Computed values

Q: What does DFT-PBEsol give for a chromium-on-hafnium substitution (Cr_Hf) in Hf2Ge in I4/mcm, tetragonal (on 1 of 16 sublattice sites)?
A: The electronic DOS in a window of about ±0.4 eV centered on the Fermi energy is 0.483 states/eV per atom, the electron spin polarization in an energy window around EF is 5.12 %, the total magnetic moment per cell is 0.373 μ_B and the maximum site-projected spin moment is 0.960 μ_B.

Q: What does DFT-HSE06 give for Ag25Ge2 in R-3m (far pair) (remark: doubtful)?
A: The electronic DOS in a window of about ±0.4 eV centered on the Fermi energy is 0.195 states/eV per atom.

Task: estimate the DFT-HSE06 result for ZrTaC in P2/m.
Answer: electronic DOS in a window of about ±0.4 eV centered on the Fermi energy 0.444 states/eV per atom and mixing enthalpy with respect to P-3m1 Zr2C and P-3m1 Ta2C 45.14 meV atom⁻¹

Task: estimate the DFT (LDA) result for a neutral Ge vacancy in CaRhGeSi2 in I4mm (25-atom cell).
Answer: electronic DOS in a window of about ±0.4 eV centered on the Fermi energy 0.421 states/eV per atom